First-principles data

Calculations on a fluorine–vacancy defect pair (F(C)–V(Si)) in 4H-silicon carbide (4H polytype, charge +1, spin 1, on the hexagonal site of Si and the quasi-cubic site of C, about Cs symmetry, nucleus: Si with 4 C at 1.83 to 1.91 Å, 1.83 Å from the atom with the most spin, mean of 2 alike, the lower in isotropic coupling's size of 2 such) with HSE06 (remark: the isotropic part lacks core polarization) yield a ²⁹Si principal hyperfine coupling constant (smallest in magnitude) of 11.6 MHz, a median-magnitude eigenvalue of A(²⁹Si) of 12.3 MHz and a ²⁹Si principal hyperfine coupling constant of largest magnitude of 12.7 MHz.
Calculations on a recoiling Ge atom in Ge (Fd-3m) (bonded to 4 Ge, 144-atom cell at 0 K, kicked about 3° off [111], 3° from pointing at a bonded neighbour, on a line that passes 0.1 Å from the Ge atom 2.5 Å ahead, one trajectory after a recoil of 11.9 eV) with HSE06 on r2SCAN geometries (remark: not checked against measurements) yield a highest potential energy of any trajectory frame, referenced to the ideal crystal of 9.70 eV.
With r²SCAN, we obtain for NiSi (nickel monosilicide) (Pnma) (MnP structure with b < a < c, sheared on the (010) plane in the [100] direction, remaining stresses relaxed to zero) (remark: not well converged with the k-mesh, so an early peak may not be real) a true stress in shear at 16.4% strain of 16.3 GPa, a true stress in shear at 17.5% strain of 16.2 GPa, a true stress in shear at 18.4% strain of 15.9 GPa, a true stress in shear at 19.2% strain of 3.18 GPa and a true stress in shear at 21% strain of 2.38 GPa.
Calculations on a Zn atom (neighbours O at 1.97, 2.01, 2.03 and 2.12 Å; nearest metal Zn at 2.90 Å; 2.29 Å from the defect) at an O vacancy (charge +1; the missing O was bonded to 2 In and 2 Zn; nearest metals In at 1.7 Å, Zn at 2.0 Å, Zn at 2.3 Å, Ga at 3.0 Å and In at 3.1 Å) in amorphous phase of In-Ga-Zn-O with 1:1:4 cation stoichiometry with LAK on r2SCAN geometries (remark: a learned potential made the glass; this form is never the stable one in HSE06) yield a s-projected atomic spin population (PAW sphere) of 0.007 electrons, a p-projected spin density integrated over the atomic PAW sphere of 0.007 electrons and a d-orbital spin population in the atom's PAW sphere of 0.009 electrons.
Calculations on the surface reaction H2O* + Cl* → HCl* + OH* on the Si-terminated CoSi2(111) surface with harmonic transition-state theory on rev-vdW-DF2 (remark: this method missed its lab check on barriers; no saddle was found on the path) yield a log10 of the reverse rate coefficient in s⁻¹ per surface site at 300 °C, for unit coverages of the reacting species of 13.1.
Calculations on the reaction CF2CCHC(CF2)OH* → CF2CCHC(CF2)O* + H* on Al-terminated θ-CuAl2(001) with r2SCAN+rVV10//rev-vdW-DF2 (remark: the same calculation in rev-vdW-DF2 missed its lab check) yield an ETS − EIS, with the adsorbed reactant as initial state of 0.83 eV and a transition-state energy relative to the gas-phase reactant of -2.57 eV.
Calculations on the arsenic–vacancy pair (As(C)–V(C)) in diamond (carbon) (charge 0, spin 1/2, about C2h symmetry, nucleus: C with 4 C at 1.53 to 1.55 Å, 2.44 Å from the atom with the most spin, mean of 4 alike) with HSE06 yield a ¹³C isotropic hyperfine parameter a_iso of 5.87 MHz, a b(¹³C) (where A∥ = a + 2b) of 2.13 MHz, an atomic spin population (Voronoi partitioning) of 0.014 electrons, a s-projected spin magnetization within the atom's PAW sphere of 0.001 electrons and a p-projected spin magnetization within the atom's PAW sphere of 0.009 electrons.
Calculations on phosphorus-site oxygen (O(P)) in GaP (gallium(III) phosphide) (q = +1, without phonon-carrier scattering) with r2SCAN + T-matrix and Boltzmann transport (remark: this method missed its lab check on dopants that give free carriers; the defect's scattering is probably a little low) yield a lattice thermal conductivity (LTC) with 1 × 10^17 defects/cm^3 at T = 300 K of 102 W/m·K, a phonon thermal conductivity at 300 K and a defect density of 1 × 10¹⁸ cm⁻³ of 91.9 W/m·K, a lattice thermal conductivity (LTC) with 1 × 10^19 defects/cm^3 at T = 300 K of 66.4 W/m·K, a lattice thermal conductivity κL (300 K, 1e20 defects/cm³) of 33.9 W/m·K and a phononic thermal conductivity at 300 K with 1 × 10²¹ defects per cubic centimetre of 13.1 W/m·K.
With r²SCAN, we obtain for a Zn atom (neighbours O at 1.88, 1.94, 2.05 and 2.06 Å; nearest metal Zn at 2.91 Å; 4.56 Å from the defect) at an O vacancy (charge +1; the missing O was bonded to 1 In and 2 Ga; nearest metals Ga at 1.7 Å, In at 2.2 Å, Ga at 2.5 Å, Zn at 3.0 Å and Ga at 3.5 Å) in low-density a-InGaZnO4 (ρ = 5.53 g/cm³) (remark: a learned potential made the glass; it may ionize in a larger cell; this form is never the stable one in HSE06) a s-projected atomic spin population (PAW sphere) of 0.005 electrons, a p-projected spin density integrated over the atomic PAW sphere of 0.004 electrons and a d-orbital spin population in the atom's PAW sphere of 0.000 electrons.
Calculations on hafnium-site vanadium in m-hafnia (net charge +1 e) with PBEsol yield a d(V–O) for the 7th nearest O atom of 2.37 angstrom and a V–O stretching force constant for the 7th nearest O atom of -4.0 eV/Å².
With PBE0-D3(BJ)/SMD//B3LYP-D4 with no outer waters, we obtain for the aqueous conversion of [NiCl3(H2O)3] (octahedral, doublet) to [NiCl3(H2O)2] (square pyramidal, quartet) (liquid water as the balancing species) (remark: not checked against measurements; spin-contaminated) a ΔG° at 25 °C of 9.0 kJ/mol.
Calculations on a fluorine–vacancy defect pair (F(O)–V(Ga)) in beta-gallium(III) oxide (C2/m) (charge 0, spin 1, on the Ga site with 4 O at a mean 1.84 Å and the O site with 3 Ga at a mean 1.91 Å, about C1 symmetry, nucleus: Ga with 4 O at 1.83 to 1.86 Å, 6.23 Å from the atom with the most spin) with HSE06 (remark: the isotropic part lacks core polarization) yield a ⁶⁹Ga isotropic hyperfine coupling of -26.5 MHz and an axial hyperfine coupling constant b of ⁶⁹Ga (with A∥ = a + 2b) of 0.59 MHz.